DFT results

ωB97M-V/SMD//B3LYP-D4 gives the intermediate formed during In–N scission of the InN model cluster In(OH)F(H2O)-NHIn(OH)2(H2O) by aqueous H3PO4 (3 further explicit waters, etchant at 1 mol/L, a path on which the metal first binds the new group; at this point: with the bond whole and a new group other than water on the metal) a Wiberg bond index (WBI) for the In-N bond to the departing group of 0.46, an IAO-derived charge of the indium center of 1.58 e and an IAO charge on the leaving N of -1.00 e.